K2GdF5 (Pnma) by r²SCAN => average phonon frequency of the K atoms 137 cm⁻¹, average phonon frequency of the Gd atoms 142 cm⁻¹, average phonon frequency of the F atoms 248 cm⁻¹
SrCaGaGeN (P21/m) by r²SCAN => centroid of the phonon DOS 204 cm⁻¹, Debye temperature from the first moment of the phonon density of states 391 K, largest phonon band gap 263 cm⁻¹, ZPE 37.9 meV per atom, constant-volume specific heat capacity at 298 K 0.397 J/(g K)
Li3AlBi2 (Ibam, no. 72) by r²SCAN => average phonon frequency of the Li atoms 223 cm⁻¹, average phonon frequency of the Al atoms 233 cm⁻¹, average phonon frequency of the Bi atoms 67 cm⁻¹
Hg3AsS4Br (P63mc, no. 186) by r²SCAN => average phonon frequency of the Hg atoms 58 cm⁻¹, average phonon frequency of the As atoms 165 cm⁻¹, average phonon frequency of the S atoms 243 cm⁻¹, average phonon frequency of the Br atoms 77 cm⁻¹